Simulation summary

1. Ga₄AlP₂As₃ in No. 119: LDA computed E_gap 1.22 eV
2. zinc-blende GaP in No. 216: HSE06@PBE (remark: doubtful: the k-points may have missed a band edge, or a crossing of bands) computed E_gap 2.34 eV [measured: band gap 2.27 eV]
3. Zr₄AgCu(100) surface in No. 12, film 17.1 angstroms in thickness: GGA-PBEsol computed E_gap 0.00 eV
4. SnGeSeTe in R3m, (11-20) surface, 4.2 Å film: HSE06@PBE computed E_gap 1.38 eV
5. SrPbZrTiO₆ in No. 25: PBE0 computed E_gap 4.46 eV
6. orthorhombic SnSe in No. 62: HSE06@PBE computed E_gap 0.98 eV [measured: band gap 0.9 eV (approximate)]
7. NaAsF₆, (001) film, thickness ≈ 8 Å, indices referred to the ordered cell: HSE computed E_gap 7.72 eV
8. CsRbSnBr₆ in No. 216: GGA-PBE computed E_gap 1.40 eV